Simulation summary

PBEsol gives ordered Hf$_{0.5}$Zr$_{0.5}$O$_{2}$ (P$\bar{4}$m2, #115) a lattice parameter a of 3.568 Å, a lattice constant c of 5.163 Å, a mass per unit volume of 8.433 g/cm3 and a mean nearest-neighbour (NN) spacing of 2.062 Å.
PET-MAD-S 1.6 (machine-learned potential) predicts that Mg1 Sb2 Si1 (Pna2$_{1}$, #33) has a ΔH$_{f}$ of -0.10 eV/atom.
PBEsol gives Sn2GeTe3 (P-3m1) (-1.2% uniaxial strain along [1-100]) a volume per atom of 29.2 Å3/atom.
LDA predicts that RuCoPtSi6 (Imm2) (remark: doubtful: it includes the strain energy of another functional's geometry) has a ΔH$_{f}$ of -0.48 eV/atom.
PBE gives Al3 Ga2 In2 Sb7 (I$\bar{4}$m2, #119) a volume per atom of 32.2 Å3/atom.
HSE06@PBE predicts that ferruccite (sodium tetrafluoroborate) (+2% biaxial strain in the (001) plane, other dimensions held) has a theoretical energy band gap of 9.96 eV.
WC gives Ag2 Na1 (Fd$\bar{3}$m, #227) a DOS within ~0.2 eV of E$_{F}$ of 0.278 states/eV per atom.
SevenNet-0+D3(BJ) (machine-learned potential) gives Hf1 O4 Sn1 (Cm, #8) a volume per atom of 14.5 Å3/atom.